DFT results

substrate-free HfO2 film 6 cation layers thick, cut parallel to the (001) plane of the monoclinic P21/c crystal, 2×1 supercell, non-passivated, 2 Sc_Hf and 1 V_O in each 53 Å² cell, dopants placed in the interior (middle) layers / PBEsol on r2SCAN+rVV10 geometries (remark: not checked against measurements) / energy of solution of Sc from cubic bixbyite Sc2O3, releasing monoclinic HfO2: 0.719 eV per Sc / unsigned change in vacuum-level step relative to the undoped film: 0.45 eV
free-standing ZrO2 slab (parent phase: polar orthorhombic Pca21, orientation: (100), cation layers: 6), P ∥ c, bare 1×2 slab cell, 2 Sc-for-Zr substitution(s) and 1 O vacancy per 51 Å², dopants mid-film / r2SCAN on r2SCAN+rVV10 geometries (remark: not checked against measurements; includes a rearrangement of a face) / energy of solution of Sc from cubic bixbyite Sc2O3, releasing monoclinic ZrO2: 0.586 eV per Sc / unsigned change in vacuum-level step relative to the undoped film: 0.20 eV